First-principles data

[HISS] low quartz (SiO2), substitutional zinc on the silicon site, overall spin moment 1 μB when the defect charge is +1, 0 μB when it is 0, metastable arrangement when it is +1 (remark: it has rearranged away from the named sites; the same atoms are lower as another defect; one vibration describes it poorly; such values missed their lab check): S (q = +1, from the q = 0 geometry) = 60, effective vibrational energy ħΩ of the charge +1 state along the +1/0 configuration coordinate = 19 meV, S (q = 0, from the q = +1 geometry) = 100, effective vibrational energy ħΩ of the charge 0 state along the +1/0 configuration coordinate = 16 meV, emission linewidth at 0 K for electron capture by the +1 charge state = 0.56 eV
[DD-r2SCAN] α-Al2O3 (space group R-3c), Ir on Al's site, net spin 2 μB at charge -2 and 1 μB at charge -3 (remark: one charge is never the lowest (negative U); the spin is unsure; one vibration describes it poorly; such values missed their lab check): S (q = -2, from the q = -3 geometry) = 100, effective vibrational energy ħΩ of the charge -2 state along the -2/-3 configuration coordinate = 23 meV, effective vibrational energy ħΩ of the charge -3 state along the -2/-3 configuration coordinate = 33 meV, 0 K emission peak width (FWHM) for capture of a VBM hole by the -3 charge state = 0.58 eV
[r2SCAN] B4 ZnO, substitutional rhodium on the zinc site, net spin moment: 2 μB for charge +1, 3 μB for charge 0 (remark: one vibration describes it poorly; from an extrapolated curve; such values missed their lab check): S (q = +1, from the q = 0 geometry) = 26, S (q = 0, from the q = +1 geometry) = 45
[HISS] zinc-blende SiGe, complex formed by substitutional antimony on the silicon site and a vacancy on the germanium sublattice, ordered-alloy cell, N↑ − N↓ equivalent to 0 μB with defect charge -1 and 1 μB with defect charge -2 (remark: it has rearranged away from the named sites; the same atoms are lower as another defect; a lower electronic state was found; one vibration describes it poorly; such values missed their lab check): S (q = -1, from the q = -2 geometry) = 2.4, effective vibrational energy ħΩ of the charge -1 state along the -1/-2 configuration coordinate = 11 meV, S (q = -2, from the q = -1 geometry) = 37, effective vibrational energy ħΩ of the charge -2 state along the -1/-2 configuration coordinate = 10 meV, emission linewidth at 0 K for electron capture by the -1 charge state = 0.06 eV
[DD-r2SCAN] InGaZnO4 (indium gallium zinc oxide) (space group P2/m, No. 10), substitutional sulfur on the oxygen site, cation-ordered model, O sublattice site surrounded by 2 Ga + 2 Zn at 2.03 Å on average, spin moment 0 μB at charge +2 and 1 μB at charge +1, higher-energy local minimum at charge +2 (remark: one charge is never the lowest (negative U); a lower electronic state was found; one vibration describes it poorly; from an extrapolated curve; such values missed their lab check): S (q = +1, from the q = +2 geometry) = 150
[r2SCAN] diamond cubic Si, complex formed by a palladium substitutional and hydrogen in an interstitial position, net spin moment: 1 μB for charge 0, 0 μB for charge -1 (remark: the spin is unsure; one vibration describes it poorly; such values missed their lab check): S (q = 0, from the q = -1 geometry) = 4.8, effective vibrational energy ħΩ of the charge 0 state along the 0/-1 configuration coordinate = 29 meV, S (q = -1, from the q = 0 geometry) = 6.1, effective vibrational energy ħΩ of the charge -1 state along the 0/-1 configuration coordinate = 23 meV, 0 K emission peak width (FWHM) for capture of a VBM hole by the -1 charge state = 0.04 eV
[HSE06] polar orthorhombic HfO2 (space group Pca2_1, No. 29), vacancy on the hafnium sublattice, overall spin moment 0 μB when the defect charge is -2, 1 μB when it is -3, metastable arrangement when it is -3 (remark: a lower electronic state was found; one charge is never the lowest (negative U); one vibration describes it poorly; such values missed their lab check): S (q = -2, from the q = -3 geometry) = 34, effective vibrational energy ħΩ of the charge -2 state along the -2/-3 configuration coordinate = 84 meV, effective vibrational energy ħΩ of the charge -3 state along the -2/-3 configuration coordinate = 47 meV
[HSE06] HfSiO4 (space group I4_1/amd, No. 141), vacancy on the hafnium sublattice, net spin moment: 0 μB for charge 0, 1 μB for charge -1 (remark: a lower electronic state was found; one charge is never the lowest (negative U); one vibration describes it poorly; such values missed their lab check): S (q = 0, from the q = -1 geometry) = 29, effective vibrational energy ħΩ of the charge 0 state along the 0/-1 configuration coordinate = 97 meV, S (q = -1, from the q = 0 geometry) = 150, effective vibrational energy ħΩ of the charge -1 state along the 0/-1 configuration coordinate = 30 meV
[HISS] wurtzite GaN, substitutional antimony on the gallium site, net spin moment: 1 μB for charge +1, 0 μB for charge 0 (remark: one vibration describes it poorly; such values missed their lab check): S (q = +1, from the q = 0 geometry) = 41, effective vibrational energy ħΩ of the charge +1 state along the +1/0 configuration coordinate = 35 meV, S (q = 0, from the q = +1 geometry) = 25, effective vibrational energy ħΩ of the charge 0 state along the +1/0 configuration coordinate = 34 meV, 0 K emission peak width (FWHM) for capture of a VBM hole by the 0 charge state = 0.48 eV
[r2SCAN] beta-Si3N4, nitrogen on the silicon site, net spin moment: 1 μB for charge +2, 0 μB for charge +1 (remark: a lower electronic state was found; one vibration describes it poorly; one charge would lose its carrier to a band; from an extrapolated curve; such values missed their lab check): S (q = +2, from the q = +1 geometry) = 38
[r2SCAN] B1 MgO, substitutional phosphorus on the oxygen site, net spin moment: 0 μB for charge +3, 1 μB for charge +2 (remark: it has rearranged away from the named sites; a lower electronic state was found; one charge is never the lowest (negative U); one vibration describes it poorly; such values missed their lab check): S (q = +3, from the q = +2 geometry) = 55, effective vibrational energy ħΩ of the charge +3 state along the +3/+2 configuration coordinate = 40 meV, S (q = +2, from the q = +3 geometry) = 89, effective vibrational energy ħΩ of the charge +2 state along the +3/+2 configuration coordinate = 31 meV
[r2SCAN] monoclinic ZrO2, substitutional tellurium on the oxygen site, O site surrounded by 4 Zr atoms averaging 2.21 Å away, m_tot(q = +6) = 0 μB, m_tot(q = +5) = 1 μB (remark: it has rearranged away from the named sites; one charge is never the lowest (negative U); an unsure charge correction; one vibration describes it poorly; such values missed their lab check): S (q = +6, from the q = +5 geometry) = 25, effective vibrational energy ħΩ of the charge +6 state along the +6/+5 configuration coordinate = 50 meV, S (q = +5, from the q = +6 geometry) = 56, effective vibrational energy ħΩ of the charge +5 state along the +6/+5 configuration coordinate = 33 meV, emission linewidth at 0 K for electron capture by the +6 charge state = 0.42 eV
[HSE06] β-Ga2O3, vacancy on the oxygen sublattice, O site, CN = 3 (Ga), d_avg = 1.91 Å, M = 0 μB (q = +2), 1 μB (q = +1), metastable at q = +2 (remark: one charge is never the lowest (negative U); one vibration describes it poorly; such values missed their lab check): S (q = +2, from the q = +1 geometry) = 96, effective vibrational energy ħΩ of the charge +2 state along the +2/+1 configuration coordinate = 17 meV, effective vibrational energy ħΩ of the charge +1 state along the +2/+1 configuration coordinate = 22 meV
[HISS] wurtzite AlN, substitutional germanium on the nitrogen site, net spin moment: 0 μB for charge +5, 1 μB for charge +4 (remark: one charge is never the lowest (negative U); an unsure charge correction; one vibration describes it poorly; such values missed their lab check): S (q = +5, from the q = +4 geometry) = 59, effective vibrational energy ħΩ of the charge +5 state along the +5/+4 configuration coordinate = 31 meV, S (q = +4, from the q = +5 geometry) = 76, effective vibrational energy ħΩ of the charge +4 state along the +5/+4 configuration coordinate = 20 meV
[HISS] 4H-SiC (space group P63mc), interstitial Rh, net spin 2 μB at charge +1 and 1 μB at charge 0, in a metastable form at charge 0 (remark: the spin is unsure; one vibration describes it poorly; such values missed their lab check): S (q = +1, from the q = 0 geometry) = 37, effective vibrational energy ħΩ of the charge +1 state along the +1/0 configuration coordinate = 27 meV, S (q = 0, from the q = +1 geometry) = 54, effective vibrational energy ħΩ of the charge 0 state along the +1/0 configuration coordinate = 22 meV, 0 K emission peak width (FWHM) for capture of a VBM hole by the 0 charge state = 0.26 eV
[HISS] HfZrO4 (hafnium zirconium oxide) (space group Pc, No. 7), substitutional platinum on the hafnium site, net spin moment: 1 μB for charge -3, 0 μB for charge -4 (remark: it has rearranged away from the named sites; one charge is never the lowest (negative U); one vibration describes it poorly; such values missed their lab check): S (q = -3, from the q = -4 geometry) = 100, effective vibrational energy ħΩ of the charge -3 state along the -3/-4 configuration coordinate = 14 meV, S (q = -4, from the q = -3 geometry) = 74, effective vibrational energy ħΩ of the charge -4 state along the -3/-4 configuration coordinate = 19 meV